HSE06+D3(BJ) gives NbMoSSe3 in P3m1 a density of states N(E) averaged over approximately E_F ± 0.2 eV of 0.345 states/eV per atom.
r2SCAN+SOC predicts that La₂NiZn in Amm2 ((001) in-plane biaxial strain of +3%, no out-of-plane cell relaxation) has a density of states N(E) averaged over approximately E_F ± 0.2 eV of 0.900 states/eV per atom and a mean Fermi velocity ⟨v_F⟩ of 2.414 10⁵ m/s.
DFT (LDA) predicts that HfTiB₄ in P6/mmm has a density of states N(E) averaged over approximately E_F ± 0.2 eV of 0.121 states/eV per atom.
DFT (LDA) gives SrSn₂ in P3̄m1 a density of states N(E) averaged over approximately E_F ± 0.2 eV of 0.113 states/eV per atom.
r2SCAN+rVV10 predicts that PdAlF6 in C2/m has a density of states N(E) averaged over approximately E_F ± 0.2 eV of 0.669 states/eV per atom.
DFT-PBEsol predicts that Pb₄SSeTe₂ in P3m1 (constrained to the Hg₄SSeTe₂ lattice) has a density of states N(E) averaged over approximately E_F ± 0.2 eV of 0.297 states/eV per atom.
WC gives Mo₂IrZn in P4/mmm (constrained to the Fe₂IrZn lattice) a density of states N(E) averaged over approximately E_F ± 0.2 eV of 0.730 states/eV per atom and a mean Fermi velocity ⟨v_F⟩ of 4.358 10⁵ m/s.
DFT-PBEsol predicts that CuAl2-type Zr₂Ni ([110] axis strained uniaxially by +1.5%) has a density of states N(E) averaged over approximately E_F ± 0.2 eV of 1.030 states/eV per atom, a strain energy per atom of 0.430 meV atom⁻¹ and a uniaxial normal stress (compression negative) of 0.591 GPa.
DFT-r2SCAN gives HfAuCu4 in F-43m (at 4 GPa) a density of states N(E) averaged over approximately E_F ± 0.2 eV of 0.492 states/eV per atom.
HSEsol gives Y₃NiLi₂Al₃ in P6̄2m a density of states N(E) averaged over approximately E_F ± 0.2 eV of 0.475 states/eV per atom, a spin polarization P close to the Fermi level of -36.76 % and a largest single-site spin moment (m_max) of 0.150 Bohr magnetons.
DFT-r2SCAN gives ZrTaC in R3m (constrained to the TiTaC lattice) a density of states N(E) averaged over approximately E_F ± 0.2 eV of 0.563 states/eV per atom, a mean Fermi velocity ⟨v_F⟩ of 4.544 10⁵ m/s, an isotropically averaged Drude plasma energy of 5.297 eV, an unscreened plasma energy in the basal plane of 5.107 eV, a c-axis unscreened plasma energy of 5.657 eV and a ρ × λ (directional average) of 9.733 10⁻¹⁶ Ω m².
r2SCAN+SOC predicts that Mg₃GeN in Pm3̄m has a density of states N(E) averaged over approximately E_F ± 0.2 eV of 0.554 states/eV per atom.
DFT-PBEsol gives La₂CuNiSb₂ in P6̄m2 a density of states N(E) averaged over approximately E_F ± 0.2 eV of 0.901 states/eV per atom, a Voigt–Reuss–Hill shear modulus of 38.04 GPa, a Young's modulus (Voigt–Reuss–Hill average) of 99.37 GPa, a stiffness matrix element C11 of 150.7 GPa, a stiffness matrix element C12 of 85.87 GPa and a stiffness matrix element C13 of 55.43 GPa.
DFT-PBEsol predicts that MgHg₂SSe₂ in Immm has a density of states N(E) averaged over approximately E_F ± 0.2 eV of 0.308 states/eV per atom.
DFT-HSE06 predicts that BAl₄Sb₃As₂ in R3m has a density of states N(E) averaged over approximately E_F ± 0.2 eV of 0.031 states/eV per atom.
mBEEF gives LaTi₅Al₄ in P4/mmm (constrained to the LaSc₅Al₄ lattice) a density of states N(E) averaged over approximately E_F ± 0.2 eV of 1.017 states/eV per atom, a spin polarization P close to the Fermi level of 49.61 % and a largest single-site spin moment (m_max) of 1.208 Bohr magnetons.
DFT-HSE06 gives Ti₇AlN₂ in Fm3̄m a density of states N(E) averaged over approximately E_F ± 0.2 eV of 0.861 states/eV per atom.
DFT-PBEsol gives InZn₂ in I4/mmm a density of states N(E) averaged over approximately E_F ± 0.2 eV of 0.291 states/eV per atom, a stiffness matrix element C11 of 83.46 GPa, a stiffness matrix element C12 of 60.74 GPa, a stiffness matrix element C13 of 41.46 GPa, a stiffness matrix element C33 of 105.7 GPa and a stiffness matrix element C44 of -5.07 GPa.
DFT-r2SCAN predicts that Ti₅Rh₃ in P4/mmm has a density of states N(E) averaged over approximately E_F ± 0.2 eV of 0.695 states/eV per atom.
DFT-r2SCAN predicts that LaCu₂Ge₂ in I4/mmm has a density of states N(E) averaged over approximately E_F ± 0.2 eV of 0.278 states/eV per atom.
DFT-r2SCAN predicts that NbSi₂ (niobium disilicide) in Cmcm (-1.2% biaxial strain parallel to (001)) has a density of states N(E) averaged over approximately E_F ± 0.2 eV of 0.379 states/eV per atom, a strain energy per atom of 4.073 meV atom⁻¹ and a mean in-plane stress (negative in compression) of -3.567 GPa.
rev-vdW-DF2 predicts that Zr₄IrCu in Cmmm has a density of states N(E) averaged over approximately E_F ± 0.2 eV of 0.537 states/eV per atom.
r2SCAN-L gives TiVC2 in R-3m a density of states N(E) averaged over approximately E_F ± 0.2 eV of 0.430 states/eV per atom, a mean Fermi velocity ⟨v_F⟩ of 4.013 10⁵ m/s, an isotropically averaged Drude plasma energy of 4.699 eV, an unscreened plasma energy in the basal plane of 4.639 eV, a c-axis unscreened plasma energy of 4.817 eV and a ρ × λ (directional average) of 10.34 10⁻¹⁶ Ω m².
In the lab, unstrained Pt (Fm-3m) shows a plasma energy of 6.6 eV (300 K, infrared Drude fit) and a plasma energy of 5.1 eV. In the lab, unstrained Pt (fcc, Fm-3m) shows a plasma energy of 5.15 eV (optical). optB86b-vdW gives face-centered cubic platinum (+0.75% biaxial strain parallel to (111)) a density of states N(E) averaged over approximately E_F ± 0.2 eV of 1.859 states/eV per atom, a mean Fermi velocity ⟨v_F⟩ of 4.108 10⁵ m/s, an isotropically averaged Drude plasma energy of 8.633 eV, an unscreened plasma energy in the basal plane of 8.546 eV, a c-axis unscreened plasma energy of 8.806 eV and a ρ × λ (directional average) of 3.586 10⁻¹⁶ Ω m².
LDA (VWN) gives gray arsenic ([112̄0] axis strained uniaxially by -2%) a density of states N(E) averaged over approximately E_F ± 0.2 eV of 0.123 states/eV per atom.
rVV10 predicts that ZrWSeTe₃ in P3m1 has a density of states N(E) averaged over approximately E_F ± 0.2 eV of 0.325 states/eV per atom, a Voigt–Reuss–Hill shear modulus of 17.49 GPa, a Young's modulus (Voigt–Reuss–Hill average) of 45.31 GPa, a stiffness matrix element C11 of 93.90 GPa, a stiffness matrix element C12 of 36.23 GPa and a stiffness matrix element C13 of 14.48 GPa.
DFT-PBEsol gives Zn₄SnS₅ in I4/mmm a density of states N(E) averaged over approximately E_F ± 0.2 eV of 0.180 states/eV per atom.
DFT-HSE06 predicts that BaAu2Sb2 in P21/m has a density of states N(E) averaged over approximately E_F ± 0.2 eV of 0.292 states/eV per atom.
rVV10 predicts that HfZrPtSe₆ in P3m1 (-1% biaxial strain parallel to (0001)) has a density of states N(E) averaged over approximately E_F ± 0.2 eV of 0.095 states/eV per atom, a strain energy per atom of 2.146 meV atom⁻¹ and a mean in-plane stress (negative in compression) of -1.415 GPa.
SOGGA11 gives TiIr in Pnma (remark: doubtful: it relaxed to a cell whose proportions differ from the given one's by over 8%) a density of states N(E) averaged over approximately E_F ± 0.2 eV of 0.845 states/eV per atom.
DFT-r2SCAN gives Cu₄SSeTe₂ in P3m1 ((101̄0) in-plane biaxial strain of +3%, no out-of-plane cell relaxation) a density of states N(E) averaged over approximately E_F ± 0.2 eV of 0.786 states/eV per atom, a strain energy per atom of 17.68 meV atom⁻¹ and a mean in-plane stress (negative in compression) of 4.051 GPa.
DFT-r2SCAN gives LaYAuGe in Amm2 a density of states N(E) averaged over approximately E_F ± 0.2 eV of 0.545 states/eV per atom, a mean Fermi velocity ⟨v_F⟩ of 3.138 10⁵ m/s, an isotropically averaged Drude plasma energy of 2.570 eV and a ρ × λ (directional average) of 29.42 10⁻¹⁶ Ω m².